Calculated properties

| crystal | space group | system | theory | remark | result |
|---|---|---|---|---|---|
| triclinic C3 Se8 | P-1 | - | HSE06+D3 | - | calculated lowest direct bandgap 2.156 eV |
| trigonal C5 Si2 Ta2 Ti1 | P3m1 | ordering with P3m1 symmetry, 30% of pairs unlike | DFT (PBEsol) | - | E_form -0.01 eV atom⁻¹ |
| KNi2Sb2P2 | Immm | +4.5% shear strain between [010] and [001] | PET-MAD-S 1.6 (machine-learned potential) | - | strain-induced change in total energy 2.237 meV per atom; shear stress σs 0.718 GPa |
| orthorhombic Br1 Ni1 O1 | Pmmn | constrained to the TiOBr lattice | rVV10 | - | N(E) within ~0.2 eV of EF 0.615 states/eV per atom; degree of spin polarisation around EF 46.66 %; Voigt–Reuss–Hill shear modulus 15.85 GPa; E_Hill 38.53 GPa; maximum local spin moment 0.740 μ_B; νH 0.215 |
| cubic Pd-Cd compound Pd7Cd | Fm-3m | (110) biaxial strain, ε∥ = +2.4%, ε⊥ = 0 | hybrid DFT (HSE06) | - | calculated Eg 0.00 eV |
| orthorhombic Ca-Ir-Al compound Ca2Ir2Al | Immm | -0.75% strain applied along the [001] axis | MACE-MPA-0 (machine-learned potential) | - | mean atomic volume 20.6 Å3/atom |
| tetragonal Ta-Ni-Al compound TaNi4Al5 | P4/mmm | - | BLYP | - | N(E) within ~0.2 eV of EF 0.388 states/eV per atom |
| orthorhombic W3MoO12 (tungsten molybdenum oxide) | Pmmm | +1.6% isotropic strain within the (010) plane | DFT (r2SCAN) | - | largest W–ligand distance in the first coordination shell 1.933 Å; perpendicular strain ε⊥ along the (010) normal -1.224 % |
| Ta3WTi2C6 | P-3m1 | - | PET-OMAD-S (machine-learned potential) | - | E_form -0.67 eV atom⁻¹ |
| hexagonal Cd4ZnGaN2 (cadmium zinc gallium nitride) | P-6m2 | - | PET-OMat-S (machine-learned potential) | - | mean atomic volume 17.8 Å3/atom |
| MgIn2CdCl6 | R3 | - | DFT (PBEsol) | - | second-order elastic constant C13 21.87 GPa; second-order elastic constant C33 30.17 GPa; second-order elastic constant C44 7.48 GPa; νH 0.417; longitudinal wave speed cL in a polycrystal 3.133 km/s; vt (polycrystal) 1.181 km/s |
| monoclinic InFeGaF6 (indium iron gallium fluoride) | C2 | - | HISS | without LO-TO splitting | ω_max(Γ) 532 1/cm |
| tetragonal Li2InGaSe4 (lithium indium gallium selenide) | I-42m | - | DFT (PBEsol) | - | mh* (harmonic average over directions) 0.316 m0; Voigt–Reuss–Hill shear modulus 12.08 GPa; E_Hill 29.60 GPa; νH 0.225; longitudinal wave speed cL in a polycrystal 2.725 km/s |
| orthorhombic LaYNi2Ge4 (lanthanum yttrium nickel germanide) | Amm2 | -0.75% isotropic strain within the (001) plane | PET-OMAD-S (machine-learned potential) | - | strain-induced change in total energy 0.834 meV per atom; average in-plane normal stress (+ tensile, − compressive) -0.967 GPa |
| tetragonal Ta-Ru-Mg compound Ta8Ru3Mg | P4/mmm | - | DFT (r2SCAN) | - | D_calc 14.46 g/cc; average distance from each atom to its closest neighbor 2.780 Å; lattice parameter a 3.201 Å; lattice constant c 19.89 Å; average Mg-site bond length (8 nearest neighbors) 2.916 Å |
| trigonal Pt1 S6 Se2 Zr3 | P3m1 | - | vdW-DF-C09 | - | mh* (harmonic average over directions) 1.748 m0 |
| monoclinic Ta-Nb-Pd compound TaNbPd6 | P21/m | external pressure of 8 GPa | PET-MAD-S 1.6 (machine-learned potential) | - | mean atomic volume 14.7 Å3/atom |
| monoclinic C5 Ge6 Si5 | Cm | - | DFT (PBEsol) | - | mean atomic volume 14.5 Å3/atom |
| MgCdZn4Te6 | P3m1 | - | PET-OMAD-S (machine-learned potential) | - | bulk modulus B 44 GPa |
| tetragonal Ca-Mg-Ag-Ga compound Ca2MgAg4Ga3 | P-4m2 | - | r2SCAN+SOC | - | N(E) within ~0.2 eV of EF 0.446 states/eV per atom |
| InAl3AsPSb2 | I212121 | on the lattice of InGa3AsPSb2 | hybrid DFT (HSE06) | - | calculated Eg 1.70 eV |
| TiNiPt2AlGa | Pmm2 | Pmm2 order with 0% unlike pairs | DFT (r2SCAN) | - | E_form -0.70 eV atom⁻¹ |
| orthorhombic Mg1 P1 Sb1 Sn1 | I212121 | - | TPSS | - | E_form -0.22 eV atom⁻¹ |
| tetragonal Co-Au compound CoAu5 | P4/mmm | - | DFT-LDA | - | E_form 0.10 eV atom⁻¹ |
| trigonal Mo3 S4 Se4 Ti1 | P3m1 | - | GAM | - | N(E) within ~0.4 eV of EF 0.151 states/eV per atom |
| trigonal BaIrPtO6 (barium iridium platinum oxide) | P312 | -0.5% isotropic strain within the (0001) plane | r2SCAN+SOC | - | maximum local spin moment 1.179 μ_B; maximum absolute local orbital moment 0.038 μ_B |
| orthorhombic C3H20N4S10 | Fmm2 | external pressure of 1 GPa | rVV10 | - | mean atomic volume 12.8 Å3/atom |
| tetragonal La2GaO2 (lanthanum gallium oxide) | I4/mmm | - | DFT (r2SCAN) | - | mean atomic volume 22.6 Å3/atom |
| tetragonal La-Fe-Co-Sn compound La6FeCoSn2 | I4mm | -3% [100] uniaxial strain, lateral dimensions fixed | DFT (r2SCAN) | - | N(E) within ~0.2 eV of EF 0.581 states/eV per atom |
| MnCo2Pd | P3m1 | - | HSEsol | - | magnetic moment per atom 2.10 μB per atom |
| cubic Ti7Te (titanium telluride) | Fm-3m | external pressure of 9 GPa | DFT (PBEsol) | - | N(E) within ~0.2 eV of EF 1.233 states/eV per atom |
| CsTlMnCl4Br2 | I-4m2 | - | DD-r2SCANH | - | maximum local spin moment 3.511 μ_B |